DFT results

r2SCAN+rVV10 run on CF2/Mo(110), clean surface, molecular adsorption, coverage 0.89 nm⁻² (remark: at best metastable, as a reacted form is lower in r2SCAN+rVV10) finished: shortest interfacial C-Mo bond, adsorbate C to substrate Mo = 2.06 Å, shortest interfacial F-Mo bond, adsorbate F to substrate Mo = 2.39 Å, largest adsorption-induced change in C-F bond length = 0.104 Å